First-principles data

compound, symmetry, case, method, result
K2PbIn2O6, "C2/m, no. 12", "temperature: 900, bands: hse06, doping: 19", "Boltzmann transport with scattering in proportion to the density of states (r2SCAN's bands fitted to HSE06's, with spin-orbit coupling)", "n-type Seebeck coefficient S (10¹⁹ cm⁻³, 900 K, DOS-proportional scattering) -271 μV K⁻¹; Seebeck coefficient at 900 K and a hole concentration of 10¹⁹ cm⁻³ (scattering rate proportional to the DOS) 698 μV K⁻¹"
Ga4SnSb2Te, I-42m, "temperature: 600, carriers: electrons, doping: 19", phonons at Γ and the response to a field (r2SCAN+rVV10), AMSET input static dielectric constant ε0 17.4; ħω_po 22 meV
AuSbAs, "P2_13, no. 198", -, r2SCAN+rVV10, ΔHf -0.02 eV/atom
GeCl, "R-3m, no. 166", "temperature: 300, mass of: Cl, mass: 1.0", "Boltzmann equation in r2SCAN+D4, with Cl's mass set to 1", phonon MFP at 50% κL accumulation at 300 K from the r2SCAN BTE with the atomic mass of one element modified 37.4 nm
BeCdSi2As4, I-4, "temperature: 600, bands: hse06, carriers: holes, doping: 19", perturbation theory (r2SCAN), ε∞ used in AMSET 10.7
ordered Sr0.25Ca0.75VO3, "Pm, no. 6", -, r2SCAN+U+rVV10, ΔHf -2.95 eV/atom
Ba4Nb2O9, "P6_3/m, no. 176", -, DFT-r2SCAN, modulus of rigidity 33 GPa; Young's modulus of elasticity 88 GPa
Bi2MnScO6, P21/c, -, DFT-r2SCAN, magnetic moment 0.00 μB/atom
In5Bi2Te, "Fmm2, no. 42", -, DFT-r2SCAN, cell volume per atom 29.7 Å^3/atom
Nd2Ho2Ir3, R-3m, -, DFT-r2SCAN, crystallographic density Dx 12.21 g/cm³; energy relative to the most stable decomposition products -3 meV per atom; DOS at the Fermi level 0.38 per eV per atom
ZnBeGe2N4, "Pc, no. 7", (100) slab, DFT-r2SCAN, surface formation energy 1.94 J m-2
CdSnGeSbP, P1, -, DFT-HSE06, magnetic moment 0.00 μB/atom
Bi2Se2S, "Pnma, no. 62", -, DFT-HSE06, calculated smallest direct gap 1.56 eV
CaGa, "Cmcm, no. 63", -, isotropic Eliashberg theory in r2SCAN, isotropic Eliashberg Tc 1.0 K
NaSi3BO8, "P-1, no. 2", -, DFT-r2SCAN, modulus of rigidity 51 GPa; Young's modulus of elasticity 124 GPa
YFe5B2, "Immm, no. 71", -, DFT-r2SCAN, cell volume per atom 11.8 Å^3/atom
LiAlGeTe4, "I-4, no. 82", -, r2SCAN+rVV10, bulk modulus 26 GPa
BaAl2Te4, "P4/nbm, no. 125", -, G0W0 with spin-orbit coupling, calculated band gap 2.63 eV
lead aluminate, "Ama2, no. 40", -, DFT-HSE06, calculated smallest direct gap 5.27 eV
Y4NCl5, "C2/m, no. 12", -, vdW-DF3-opt2, crystallographic density Dx 4.15 g/cm³; energy relative to the most stable decomposition products 27 meV per atom; DOS at the Fermi level 0.06 per eV per atom
VS2Br2, "P-1, no. 2", -, r2SCAN+rVV10, r2SCAN BTE mean free path Λ50 at 50% thermal conductivity accumulation at 300 K 38.5 nm; four-phonon (4ph) share of scattering among the phonons responsible for heat transport at 300 K from the Peierls–Boltzmann equation in r2SCAN 4.6 %; isotope effect P = κ_pure/κ_nat − 1 on the lattice thermal conductivity at 300 K in vdW-corrected r2SCAN 0.49 %
In2SbAs, I-42d, -, "r2SCAN+rVV10 with the gap of HSE06, with independent particles", optical constant k of the film at 365 nm 1.47; film refractive index at 365 nm 3.44
TlScS2, "P6_3/mmc, no. 194", -, r2SCAN+rVV10, crystallographic density Dx 5.70 g/cm³; energy relative to the most stable decomposition products -31 meV per atom; cohesion energy 4.77 eV/atom
ZrCuGe, Pnma, -, "r2SCAN, from the Fermi surface", average plasma frequency 3.14 eV
SrBi2O6, P-31m, -, an optimally tuned hybrid (PBE-based), tuned amount of Fock exchange in the short range 19.8 %; Wannier spread Ω of the orbital used for tuning 0.96 Å²
CdI2-type hafnium diselenide, -, -, DFT-r2SCAN, ΔHf -1.56 eV/atom
Th4Ni2C5, "Pmmm, no. 47", "(110) slab, no spin", DFT-r2SCAN, surface formation energy 1.12 J m-2
Fe13Zn3, "Amm2, no. 38", -, "Meep, on r2SCAN", ER of the wire-grid polarizer (WGP) at 365 nm 29.0 dB; WGP transmittance at 365 nm 66 %
Ni3Fe2(SeO3)6·2H2O, P-1, -, "Meep, on r2SCAN+U with the gap of HSE06", ER of the wire-grid polarizer (WGP) at 193 nm 22.0 dB; WGP transmittance at 193 nm 33 %
Tl2S5, P212121, -, r2SCAN+rVV10, bulk modulus 20 GPa
ordered Ga0.75Al0.25P, "I-42m, no. 121", -, "MPB, on r2SCAN with the gap of HSE06", smallest centre-to-centre separation of a waveguide pair at λ = 1550 nm 1261 nm
NaGe3P3, "Pmc2_1, no. 26", -, DFT-r2SCAN, "fraction of the positive contribution to thermal expansion canceled by modes with negative Grüneisen parameters at 300 K (r2SCAN) 0.00 %; fully quasi-harmonic mean linear thermal expansivity at T = 300 K computed with r2SCAN 15.3 10⁻⁶/K; maximum directional CTE α_max (r2SCAN, 300 K) 19.8 10⁻⁶/K; min. directional CLTE (r2SCAN, 300 K) 6.9 10⁻⁶/K; lowest axial thermal expansion coefficient α_min at 300 K from r²SCAN 6.9 10⁻⁶/K"